Calculated properties

Crystal, Symmetry, System, Method, Remark, Result
single gas-phase pair of neutral Cl and Tl atoms, -, "lowest state found, referenced to the free atoms", scalar-relativistic CCSD(T), not checked against measurements, pair potential V(r) at r = 0.45 Å 2687.1 eV; pair potential V(r) at r = 0.5 Å 1958.7 eV; pair potential V(r) at r = 0.6 Å 1112.9 eV; pair potential V(r) at r = 0.7 Å 662.7 eV; pair potential V(r) at r = 0.8 Å 399.9 eV; pair potential V(r) at r = 0.9 Å 247.2 eV
amorphous phase of In-Ga-Zn-O with 1:1:4 cation stoichiometry, -, "O atom (bonded to 4 Zn; 3.06 Å from the defect) at an O vacancy holding two H (charge +2; as one H on metal and a hydroxyl; the missing O was bonded to 1 Ga and 2 Zn; nearest metals Ga at 1.8 Å, Zn at 1.9 Å, Zn at 2.9 Å, Ga at 3.3 Å and Zn at 3.4 Å)", LAK on r2SCAN geometries, such values missed their lab check; a learned potential made the glass, C_Q(¹⁷O) -2.45 MHz
YGe₃, No. 63, lattice parameters ordered b > a > c, r²SCAN, -, a-axis length 4.016 Å; length of lattice vector b 21.108 Å; cell length c 3.901 Å
(2×1)-reconstructed Si(100) surface with each dimer atom capped by a single H, -, "ordered monolayer of the alkene C8H7F9 (Si-H* + R-CH=CH2 → Si-CH2CH2R*, R = 1H,1H,2H,2H-perfluorohexyl), molecular coverage 3.38 nm⁻², 2 per periodic cell", BEEF-vdW on rev-vdW-DF2 geometries, not checked against measurements, "ΔE_rxn per molecule (vs uncoated surface + gas, negative if favourable) -1.69 eV"
wurtzite GaN, -, "Ga self-interstitial, charge +1, atom: Ga with 3 N at 1.90 to 2.10 Å and 6 Ga at 2.25 to 2.71 Å, part of the defect", PBEsol ΔSCF on r2SCAN geometries, "such values missed their lab check, which had only other elements", Ga 2p binding energy shift with respect to the pristine bulk 0.52 eV
clean Cu(111), -, "reaction [C2H3O2]* + MoCl5 → Cl* + [C2H3O2]MoCl4* at a full inhibitor layer of acetic acid (bound by AcOH → C2H3O2* + ½ H2; 6.7 per nm²), in-plane cell area 1.48 nm²", r2SCAN+rVV10, an unconfirmed saddle, TS bond length of the reacting Mo–O pair 2.70 Å; TS bond length of the reacting Mo–Cl pair 2.29 Å; TS bond length of the reacting Cl–Cu pair 4.74 Å
CH₃F on the (111) surface of rhodium, -, -, detailed balance with unit sticking on optB88-vdW//rev-vdW-DF2, the same calculation in rev-vdW-DF2 missed its lab check on binding energies, log10 of the rate constant for desorption in s⁻¹ at 200 °C 11.6; log10 of the rate constant for desorption in s⁻¹ at 300 °C 11.9; log10 of the rate constant for desorption in s⁻¹ at 400 °C 12.2
CCHCHCC* fragmentation step giving CHCC* + CHC* on an Mo(110) slab, -, -, optB88-vdW//rev-vdW-DF2, not checked against measurements, "energy change of the surface reaction, each species adsorbed on its own -0.20 eV"
C, Fd-3m, "Cl on C's site, charge +2, 1 unpaired electron, no free-carrier scattering, 1e20 defects/cm³", r2SCAN + T-matrix and Boltzmann transport, this method missed its lab check on dopants that give free carriers; leaves out scattering by the defect's spin or reorientation, average phonon-defect scattering rate at 4 THz due to force-constant changes only 0.89 ns⁻¹; average phonon-defect scattering rate at 6 THz due to force-constant changes only 6.0 ns⁻¹; average phonon-defect scattering rate at 8 THz due to force-constant changes only 37 ns⁻¹; average phonon-defect scattering rate at 12 THz due to force-constant changes only 190 ns⁻¹; average phonon-defect scattering rate at 16 THz due to force-constant changes only 150 ns⁻¹; average phonon-defect scattering rate at 24 THz due to force-constant changes only 110 ns⁻¹
CH3CH2CHC adsorbed on Si-terminated C49-TiSi2(021) (axes a < c < b), -, -, r2SCAN+rVV10//rev-vdW-DF2, the same calculation in rev-vdW-DF2 missed its lab check, ΔE_form (ref. CH₄(g) and H₂(g)) 3.57 eV
GaAs, No. 216, "substitutional Te on the As site at the (111) extrinsic stacking fault, in the q = +1 charge state", HSE06 on r2SCAN geometries (VASP), not checked against measurements; uncertain by about 0.005 eV from the potential step across the fault, "dopant segregation energy at the site closest to the fault plane, taken from the side of the polar fault with the lower dopant energy, negative values meaning segregation is favored -0.014 eV; dopant segregation energy at the most favorable site near the fault, taken from the side of the polar fault with the lower dopant energy, negative values meaning segregation is favored -0.030 eV"
transformation of surface-bound Ti(NH)Cl₄ into surface-bound Ti(HCl)NCl₃ on the nitrogen/titanium-terminated (100) face of TiN, -, -, harmonic transition-state theory on optB88-vdW//rev-vdW-DF2, the same calculation in rev-vdW-DF2 missed its lab check on barriers; no saddle was found on the path, log10 of the forward rate constant in s⁻¹ at 200 °C -0.5; log10 of the forward rate constant in s⁻¹ at 300 °C 2.1; log10 of the forward rate constant in s⁻¹ at 400 °C 4.0